Formula & Symmetry & Case & Theory & Maximum site-projected spin moment [μ_B] \\
\hline
PbRuTeO6 & P312 & +2% biaxial strain in the (0001) plane, other dimensions held & LDA & 1.367 \\